When Imma SiB3(010) on I4/m Ba2CaWO6(112) is calculated with r²SCAN+rVV10, the interfacial work of separation is 2.15 J/m2, the shortest nearest-neighbor distance across the interface is 1.67 Å and the potential step due to the interface dipole is 1.66 eV.
When I4/m Zr5Te4(110) on P63mc AlN(10-10) is calculated with r²SCAN+rVV10 (remark: this method failed a lab check: work of separation), the interfacial work of separation is 1.01 J/m2.
When Fm-3m SrTe(100) on F-43m AlSb(110) is calculated with r²SCAN+rVV10, the interfacial work of separation is 0.30 J/m2, the shortest nearest-neighbor distance across the interface is 2.77 Å and the potential step due to the interface dipole is -1.04 eV.
We ran r²SCAN+rVV10 on orthorhombic NaAlF4(010) grown on cubic K2S(110) and found that its interfacial work of separation is 0.54 J/m2, its shortest nearest-neighbor distance across the interface is 2.61 Å and its potential step due to the interface dipole is -0.32 eV.
We ran r²SCAN+rVV10 on R-3m GeSb2Te4(0001) on C2/c Ta2O5(100) and found that its interfacial work of separation is 0.29 J/m2, its shortest nearest-neighbor distance across the interface is 3.12 Å and its potential step due to the interface dipole is -0.08 eV.
We ran r²SCAN+rVV10 on Pt(001) on Li2CO3(001) (zabuyelite structure) (remark: this method failed a lab check: a work of adhesion's change between two substrates) and found that its interfacial work of separation is 0.53 J/m2, its interfacial work of adhesion (bounded above by 2γ of the metal) is 0.53 J/m2 and its contact angle is 142 degrees.
We ran r²SCAN+rVV10 on P4/nmm ZrSiSe(001) on I41/amd WB(001) and found that its interfacial work of separation is 0.81 J/m2, its shortest nearest-neighbor distance across the interface is 2.68 Å and its contact potential difference V_CPD is 0.19 eV.
We ran r²SCAN+rVV10 on I4/m Ti5Te4(110) on R-3c AlF3(11-20) (remark: this method failed a lab check: work of separation) and found that its interfacial work of separation is 0.36 J/m2.